{"compound": "YMgPt2Si2", "space_group": "P-3m1, trigonal", "method": "r²SCAN", "nearest-neighbour Pt–Si distance [angstrom]": 2.43, "nearest-neighbour Mg–Pt distance [angstrom]": 2.81, "nearest-neighbour Y–Si distance [angstrom]": 3.14}
{"compound": "Pd2PbBi", "space_group": "Cm, monoclinic", "method": "r²SCAN", "nearest-neighbour Pd–Pb distance [angstrom]": 2.85, "distance between nearest palladium atoms [angstrom]": 2.85, "nearest-neighbour Pd–Bi distance [angstrom]": 2.87}
{"compound": "BaIn2Ge2", "space_group": "Pnma, orthorhombic", "method": "r²SCAN", "nearest-neighbour In–Ge distance [angstrom]": 2.67, "nearest-neighbour Ba–Ge distance [angstrom]": 3.52}
{"compound": "OsClF3", "space_group": "P-1, triclinic", "method": "r²SCAN+rVV10", "nearest-neighbour Os–F distance [angstrom]": 1.86, "nearest-neighbour Os–Cl distance [angstrom]": 2.19}
{"compound": "C3H9Cl3MnN2O2", "space_group": "Pca21", "method": "r²SCAN+U+rVV10", "nearest-neighbour H–O distance [angstrom]": 0.98, "nearest-neighbour N–H distance [angstrom]": 1.02, "nearest-neighbour H–C distance [angstrom]": 1.08, "nearest-neighbour H–Cl distance [angstrom]": 2.13, "nearest-neighbour Mn–O distance [angstrom]": 2.19}
{"compound": "Hf6Sn2B", "space_group": "P-62m, hexagonal", "method": "r²SCAN", "nearest-neighbour Hf–B distance [angstrom]": 2.51, "nearest-neighbour Hf–Sn distance [angstrom]": 2.96}
{"compound": "LaSbP2", "space_group": "Cm, monoclinic", "method": "r²SCAN", "nearest-neighbour Sb–P distance [angstrom]": 2.46, "nearest-neighbour La–P distance [angstrom]": 3.00}
{"compound": "CaY2Au4Zn", "space_group": "R-3m, rhombohedral", "method": "r²SCAN", "nearest-neighbour Au–Zn distance [angstrom]": 2.86, "nearest-neighbour Y–Au distance [angstrom]": 2.91, "nearest-neighbour Ca–Au distance [angstrom]": 2.96}
{"compound": "Ba3Ga2SnSi", "space_group": "Imm2", "method": "r²SCAN", "distance between nearest gallium atoms [angstrom]": 2.46, "nearest-neighbour Ga–Si distance [angstrom]": 2.59, "nearest-neighbour Ga–Sn distance [angstrom]": 2.71, "nearest-neighbour Ba–Ga distance [angstrom]": 3.44, "nearest-neighbour Ba–Sn distance [angstrom]": 3.55}
{"compound": "LaCoIrSn2", "space_group": "P4/nmm, tetragonal", "method": "r²SCAN", "nearest-neighbour Co–Sn distance [angstrom]": 2.51, "nearest-neighbour Ir–Sn distance [angstrom]": 2.65, "nearest-neighbour La–Sn distance [angstrom]": 3.38}
{"compound": "Zr3Pd2Zn9", "space_group": "Immm, orthorhombic", "method": "r²SCAN", "distance between nearest zinc atoms [angstrom]": 2.36, "nearest-neighbour Pd–Zn distance [angstrom]": 2.55, "nearest-neighbour Zr–Pd distance [angstrom]": 2.92, "nearest-neighbour Zr–Zn distance [angstrom]": 2.94}
{"compound": "Ta3Mo", "space_group": "Cmmm, orthorhombic", "method": "r²SCAN", "nearest-neighbour Ta–Mo distance [angstrom]": 2.80, "distance between nearest tantalum atoms [angstrom]": 2.85}
{"compound": "EuSbO2Br", "space_group": "Cmcm", "method": "r²SCAN", "nearest-neighbour Sb–O distance [angstrom]": 2.10, "nearest-neighbour Eu–O distance [angstrom]": 2.52, "nearest-neighbour Eu–Br distance [angstrom]": 3.20}
{"compound": "LaAu2Zn4", "space_group": "P42/mnm, tetragonal", "method": "r²SCAN", "nearest-neighbour Au–Zn distance [angstrom]": 2.59, "nearest-neighbour La–Au distance [angstrom]": 3.16}
{"compound": "Sc6ZnGa5", "space_group": "Cmmm, orthorhombic", "method": "r²SCAN", "nearest-neighbour Sc–Ga distance [angstrom]": 2.85, "nearest-neighbour Sc–Zn distance [angstrom]": 2.89}
{"compound": "Rb2IrBrCl5", "space_group": "I4mm, tetragonal", "method": "r²SCAN+rVV10", "nearest-neighbour Ir–Cl distance [angstrom]": 2.33, "nearest-neighbour Ir–Br distance [angstrom]": 2.46, "nearest-neighbour Rb–Cl distance [angstrom]": 3.48}